Formula; Case; Theory; Result
reaction of AlF3 with CH3CH2OH to form Al(CH3CH2O)F2 and HF in the gas phase; -; ωB97X-D3(BJ); "r(Al–O) for the bond formed in the first product 1.67 Å; Al-O Mayer BO (bond formed, product 1) 1.24; Hirshfeld charge of Al in the first product 0.79 e; distance between the newly bonded H and F atoms in the second product 0.93 Å; MBO(H–F) for the new bond in the second product 0.97"
first intermediate in the cleavage of the Al–O bond of the Al2O3 cluster model AlCl2(H2O)-OAl(OH)2(H2O) by HF2⁻ in water; "3 further explicit waters, etchant at 1 mol/L, a path on which the metal first binds the new group; at this point: with the bond whole and a new group other than water on the metal"; B3LYP-D4/C-PCM; "Al–O distance to the leaving group 1.916 Å; d(Al–F) of the new bond 1.793 Å; angle between the newly formed bond and the leaving-group bond 91 degrees"